Calculated properties

When monoclinic (P21/c) Hf0.5Zr0.5O2 with Gd on 6.25% of the cation sites and compensating vacancies on 1.56% of the O sites (clamped to the polar phase's (001) plane at -1% biaxial strain, in its own lowest orientation, one quasi-random Hf15Zr15Gd2O63 cell) is calculated with r²SCAN+rVV10 (remark: not checked against measurements), the ΔE relative to the polar Pca2_1 film is -11.3 meV per formula unit.
When Y-substituted Pbca Hf0.5Zr0.5O2 (antipolar orthorhombic), Y/(all cations) = 6.25%, compensating O vacancy site fraction = 1.56% (in-plane cell vectors of the polar phase's (111) plane scaled by +2% biaxial strain, own orientation of lowest energy, one special quasi-random Hf15Zr15Y2O63 cell) is calculated with LDA (remark: not checked against measurements), the ΔE relative to the polar Pca2_1 film is -9.4 meV per formula unit.